{"compound": "Ca3NP", "space_group": "P63/mmc", "method": "hybrid DFT (HSE06)", "crystal density [g/cm^3]": 2.569, "avg. NN distance rNN [Å]": 2.490, "lattice parameter a [Å]": 6.515, "unit-cell parameter c [Å]": 5.809, "⟨dNN⟩ (P site, 12-fold coordination) [Å]": 3.388}
{"compound": "V2CIn", "space_group": "P63/mmc", "method": "DFT (r2SCAN)", "crystal density [g/cm^3]": 7.174, "avg. NN distance rNN [Å]": 2.248, "lattice parameter a [Å]": 3.006, "unit-cell parameter c [Å]": 13.53, "⟨dNN⟩ (In site, 12-fold coordination) [Å]": 2.957}
{"compound": "WSTe", "space_group": "P-6m2", "method": "r²SCAN+D3(BJ)", "crystal density [g/cm^3]": 8.900, "avg. NN distance rNN [Å]": 2.569, "lattice parameter a [Å]": 3.333, "unit-cell parameter c [Å]": 13.32, "⟨dNN⟩ (W site, 6-fold coordination) [Å]": 2.569}
{"compound": "KNa3C4N4", "space_group": "Pm", "method": "DFT (r2SCAN)", "crystal density [g/cm^3]": 1.009, "avg. NN distance rNN [Å]": 1.615, "lattice parameter a [Å]": 7.942, "b lattice parameter [Å]": 4.395, "unit-cell parameter c [Å]": 10.04, "cell angle beta (conventional cell) [degrees]": 94.90}